First-principles data

O₂ on clean Os(0001); HSE06 (VASP, layers: 4); O₂ dissociation activation energy E_a 0.18 eV; O₂ dissociative chemisorption energy -4.76 eV; Φ before O₂ adsorption 5.45 eV
+0.7%-strained Ru(1 ML)/Rh(111) surface with adsorbed oxygen; r²SCAN (VASP, four layers); E_ads(O) from 1/2 to 1 ML -1.94 eV
atomic oxygen on the Ni monolayer supported on Pd/Pt(111) at a strain of -2.5%; PET-MAD (a learned potential); adsorption energy E_ads of O at 1/4 monolayer -4.36 eV; oxygen adsorption energy for the coverage step from 1/4 to 1/2 ML -3.75 eV; E_ads(O) from 1/2 to 1 ML -2.40 eV; perpendicular stretch frequency ν_⊥ of O adatoms at 1/4 ML 429 cm⁻¹
sample 4 of the Si₀.₅Ge₀.₅/amorphous Ti₀.₅₀(Si,Ge)0.50 junction with Si replaced by B at site 2 of plane 2 (neighbour shell of 1 Ti, 1 Ge and 3 Si); HSE06 + spin-orbit coupling; segregation energy E_seg from the bulk -0.93 eV; electron Schottky barrier shift Δφ_Bn 0.096 eV
Si atom jump along Si(1+)–Si(1+)–O (entry 61, d(Si–Si) = 2.31 Å, θ(Si–O–Si) = 150°) in Si(110)/SiO₂ interface model A at a strain of -0.3%; PET-MAD (a learned potential); energy difference for the hop (final minus initial) -2.26 eV
Mo Σ13(134) grain boundary; r²SCAN (our DFT code, on a learned potential's structure); specific resistance 0.782 fΩ m²
oxygen adsorbed on Co(0001) after dosing 3 L O₂ at 350 K; the mean of r²SCAN and BEEF-vdW (remark: a bulk oxide is more stable); differential O adsorption energy at the final coverage -2.20 eV; average E_ads of O -2.55 eV
(101̄5) ruthenium grain boundary (form 2) containing an interstitial oxygen impurity at position 3; r²SCAN; E_seg per defect -2.35 eV; grain boundary excess volume 0.441 Å
insertion Si(OH)₂ + H₃Si–SiH₃ → H₃Si–Si(OH)₂–SiH₃; CCSD(T) at the basis limit; barrier to insertion 120.06 kJ mol⁻¹; E(products) − E(reactants) -103.71 kJ mol⁻¹; S–T gap of the attacking species 283.15 kJ mol⁻¹
Sb-doped a-Ni₀.₅₀Si₀.₅₀/Si contact (sample 4, dopant on Si site 3 in plane 5, with 4 Si neighbors); HSE06 + spin-orbit coupling; segregation energy E_seg from the bulk -0.61 eV; electron Schottky barrier shift Δφ_Bn -1.469 eV
In-doped a-Ti₀.₅₀Si₀.₅₀/Si contact (sample 11, dopant on Si site 1 in plane 3, with 4 Si neighbors); HSE06 (VASP, unrelaxed, spin orbit: False); segregation energy E_seg from the bulk -0.8 eV; electron Schottky barrier shift Δφ_Bn 0.359 eV
Sb migration along Si²⁺–Si³⁺–O at the Si(001)/SiO₂ interface (model B, entry 6, Si–Si bond length 2.32 Å, Si–O–Si bond angle 137°); HSE06 (VASP, on relaxed structures, arrangements: 3, force limit: 0.02); activation energy for migration 1.38 eV
As migration along Si²⁺-O-Si³⁺ at a rough Si(001)/SiO₂ interface under +6.0% strain (across site 30, Si-O-Si angle 171°); HSE06 (VASP, on relaxed structures, force limit: 0.015); energy difference for the hop (final minus initial) 0.000 eV
Al for Si in plane 3 (site 3, with 4 Si as neighbours) at a contact of amorphous Ni0.50Si0.50 on Si, sample 4; r²SCAN; volume change on adding the dopant 1.90 Å^3; energy change remaining after removal of the dopant 0.00010 eV; absolute value of the volume change that persists after the dopant is removed 0.031 Å^3
Σ7 (123) boundary in copper with the atom at its largest-volume site replaced by oxygen and the atom at its smallest-volume site removed; LDA (CP2K, on a learned potential's structure, mesh ang: 28, transmission mesh ang: 130); specific resistance 0.715 fΩ m²
a (20-21) grain boundary in Ru with P in hole 1 and O for its roomy atom; r²SCAN (our DFT code, on a learned potential's structure, mesh ang: 32); E_seg per defect -1.43 eV; boundary energy γ -0.88 J/m^2
P for Si in plane 2 (site 2, with 4 Si as neighbours) at a contact of amorphous Co0.50Si0.50 on Si, sample 2; r²SCAN; volume change on adding the dopant -0.382 Å^3; energy change remaining after removal of the dopant -6e-05 eV; absolute value of the volume change that persists after the dopant is removed 0.029 Å^3
insertion SiH(NH₂) + H₃C–SiH₃ → H₃C–SiH(NH₂)–SiH₃; CCSD(T) at the basis limit; barrier to insertion 109.31 kJ mol⁻¹; E(products) − E(reactants) -147.56 kJ mol⁻¹; S–T gap of the attacking species 175.75 kJ mol⁻¹
Ga-doped a-Ti₀.₅₀Si₀.₅₀/Si contact (sample 2, dopant on Si site 1 in plane 3, with 4 Si neighbors); HSE06 + spin-orbit coupling; segregation energy E_seg from the bulk -1.31 eV; electron Schottky barrier shift Δφ_Bn 0.256 eV
Σ5(210) boundary in a bicrystal of copper; r²SCAN (our DFT code, on a learned potential's structure, mesh ang: 48); boundary energy γ 1.00 J/m^2
H hopping along Si⁰-Si²⁺-O at a thick Si(001)/SiO2 interface, model H (entry 20: Si-Si 2.41 Å, Si-O-Si 140°) with charge +1; r²SCAN (VASP, on a learned potential's structure, mesh: 2); E_f (relative to the atom in c-Si and the same-charge host) -1.28 eV
(213̄0) grain boundary of Ru interstitially co-doped with S at site 1 and O at site 3; LDA (CP2K, on a learned potential's structure, mesh ang: 28, transmission mesh ang: 130); specific resistance 1.113 fΩ m²
a Σ5(310) grain boundary in Ir with P in hole 1; r²SCAN (our DFT code, on a learned potential's structure, mesh ang: 32); E_seg per defect -2.71 eV
oxygen on a monolayer of Co on Ir(111) at -4.8% strain; BEEF-vdW (Quantum ESPRESSO, free layers: 3, k points: 12, layers: 6); E_ads(O) from 1/2 to 1 ML -1.71 eV